Computed values

According to LDA, a (010)-oriented surface of IrAl₃ in C2/m, No. 12 (d_slab = 5.8 Å) (remark: doubtful: it includes the strain energy of another functional's geometry) has a surface energy of 1.87 J/m². At the PET-OMat-S (machine-learned potential) level, a (010)-oriented surface of CoNiB in Ima2, No. 46 (d_slab = 9.9 Å) shows a surface energy of 2.88 J/m². According to GGA-PBE, a (100)-oriented surface of YRu₂P₂ in I4/mmm, No. 139 (d_slab = 10.0 Å) (remark: doubtful: it includes the strain energy of another functional's geometry) has a surface energy of 1.83 J/m². In the lab, SrF2 (fluorite, Fm-3m) shows a surface energy of 0.356 J/m² (controlled cleavage). At the SevenNet-0 (machine-learned potential) level, a (110)-oriented surface of strontiofluorite (SrF₂) (d_slab = 8.2 Å) shows a surface energy of 0.61 J/m². At the PET-MAD-S 1.6 (machine-learned potential) level, a (110)-oriented surface of chalcopyrite CdGeAs₂ (d_slab = 4.3 Å) shows a surface energy of 0.52 J/m². At the SevenNet-l3i5 (machine-learned potential) level, a (100)-oriented surface of LiFeAs in P4/nmm, No. 129 (d_slab = 3.8 Å) shows a surface energy of 1.01 J/m². According to GGA-PBE, a (101̄1)-oriented surface of BaCd₂Sb₂ in P3̄m1, No. 164 (d_slab = 7.5 Å) has a surface energy of 0.25 J/m². According to rVV10, the (111) surface of fluorite CdF2 in Fm-3m (9.3 Å film) (remark: doubtful: it includes the strain energy of another functional's geometry) has a surface energy of 0.51 J/m². According to SevenNet-0 (machine-learned potential), a (001)-oriented surface of Ti₂C in Fd3̄m, No. 227 (d_slab = 4.3 Å) has a surface energy of 1.77 J/m². At the r²SCAN level, a (001)-oriented surface of C11b NbSi₂ (d_slab = 16.4 Å) (remark: doubtful: it includes the strain energy of another functional's geometry) shows a surface energy of 1.76 J/m². At the r²SCAN level, a (010)-oriented surface of MnP-type CrP (d_slab = 4.5 Å) (remark: doubtful) shows a surface energy of 2.18 J/m². At the GGA-PBEsol level, a (010)-oriented surface of B₃AlP₂As₂ in Cm, No. 8 (d_slab = 8.5 Å) shows a surface energy of 1.02 J/m².